ordered zinc-blende In0.5Ga0.5As in P-4m2, No. 115, Cr hopping between interstitial positions, charge state +1, unpaired electrons: 5; r2SCAN; migration barrier within the (0 0 1) plane: 0.38 eV; three-dimensional diffusion barrier (upper limit): 0.51 eV
Nb9WO25 in C2, No. 5, (100) facet, terminated by O over Nb, O (out of NbO), half a plane of O, Nb (out of NbO), O, O and O; r2SCAN+U; surface energy: 0.93 J m⁻²
cubic diamond (C), Mg–vacancy pair (V_C–Mg_C); r2SCAN (remark: Mg_C–v_C(-3) may not be converged; Mg_C–v_C(-4) may not be converged); (3-/4-) charge transition level above the VBM: 4.62 eV
GaN, interstitial W (W_i); HSE06 (remark: further charges may be stable); (5+/4+) charge transition level above the VBM: 0.28 eV; (5+/4+) charge transition level below the CBM: 2.91 eV; (4+/3+) charge transition level above the VBM: 1.37 eV; (4+/3+) charge transition level below the CBM: 1.83 eV; (3+/2+) charge transition level above the VBM: 1.50 eV; (3+/2+) charge transition level below the CBM: 1.70 eV
ScTa4C4 in I4/m, No. 87, (110) facet, terminated by TaC over C; r2SCAN; work function: 3.64 eV
Ba8ZrTi7O24 in I4mm, (100) surface, ending in Ba8O8 over ZrTi7O16, from the bulk band edges; r2SCAN; conduction band minimum below the vacuum level: 0.81 eV
cubic SrHfO3, (110) facet, terminated by half a plane of O over SrHfO; r2SCAN; surface relaxation Δz of the outer O atoms (relative to the slab center, outward positive): -0.58 Å
LaV3O9 in P2_1/m, No. 11, Si incorporated on the vanadium sublattice (Si_V), Wyckoff 2e, x = 0.74, y = 0.25, z = 0.35; r2SCAN with HSE06 band edges; (+/0) charge transition level above the VBM: 1.04 eV; (+/0) charge transition level below the CBM: 3.16 eV; (0/-) charge transition level above the VBM: 1.41 eV; (0/-) charge transition level below the CBM: 2.80 eV
Cu2CdSiS4 in Pmn21, neutral S vacancy, site 2a at 0 0.71 0.34, S-rich; r2SCAN; energy of formation: 2.78 eV
CuTa2F12 in P-1; r2SCAN+rVV10; energy of exfoliation: 17.7 meV/Å^2; energy of exfoliation: 28 meV/atom; monolayer IP: 8.37 eV
Zr2Co in I4/mcm, No. 140, (101) facet, terminated by Zr over Co; r2SCAN; surface energy: 1.86 J m⁻²
Cu2ZnSiS4 in Pmn21, N on S's site, site 2a at 0 0.68 0.34; r2SCAN with HSE06 band edges (remark: further charges may be stable); (0/-) charge transition level above the VBM: 0.70 eV; (0/-) charge transition level below the CBM: 1.97 eV